Simulation summary

[HSE12s] hexagonal diamond Si (P63/mmc), (10-11) surface, 7.3 Å film, hydrogen-capped: calculated smallest direct gap = 2.078 eV [lab value: bulk Si (phase not stated): smallest direct gap 3.4 eV (4.2 K, at the Γ point)]
[r²SCAN] LiBaBi (#129), (100) slab, 14.9 Å thick: calculated smallest direct gap = 1.024 eV